{"compound": "In3Al6CN8", "space_group": "P1", "system": "far pair", "method": "r2SCAN+D4", "calculated largest energy gap near the Fermi level [eV]": 0.960, "calculated occupied-unoccupied gap [eV]": 0.365}
{"compound": "In2TaVO8", "space_group": "Amm2", "method": "PET-MAD-S 1.6 (machine-learned potential)", "B_0 [GPa]": 82}
{"compound": "Ga2AlP3", "space_group": "P3m1", "system": "(11-20) facet, 7.7 Å film", "method": "DFT-PBE", "calculated E_g [eV]": 1.3}
{"compound": "Hf2ZrTaSe8", "space_group": "C2/m", "method": "PBE+D3(BJ)", "mean interlayer spacing ⟨d⟩ [Å]": 6.075}
{"compound": "CdSn5O6", "space_group": "Pmm2", "method": "DFT (LDA)", "cell volume per atom [Å³/atom]": 17}
{"compound": "ordered WSe0.25Te1.75", "space_group": "Pm", "system": "neutral selenium on the tellurium site (site 2 of 7), 24-atom cell", "method": "rVV10", "average nearest-neighbor outward relaxation at the defect site [Å]": -0.045, "max. displacement of host atoms [Å]": 0.047}
{"compound": "ordered Sn0.375Ge0.625", "space_group": "P-43m", "method": "GFN1-xTB (tight binding)", "Hill shear modulus [GPa]": 23.57, "VRH-averaged elastic modulus E [GPa]": 63.29, "mixing energy relative to Sn and Ge in the Fd-3m structure [meV atom⁻¹]": -183.0, "Hill-averaged Poisson ratio": 0.342, "Vickers hardness (empirical model) [GPa]": 3.559, "longitudinal wave speed c_L in a polycrystal [km/s]": 4.226}
{"compound": "Ta2W2Mo", "space_group": "Fmm2", "system": "(010) surface, 4.6 Å film", "method": "DFT-PBEsol", "average nearest-neighbour interatomic distance [Å]": 2.622, "z_max − z_min of the slab's atomic positions [Å]": 2.304, "shortest nearest-neighbor distance [Å]": 2.534}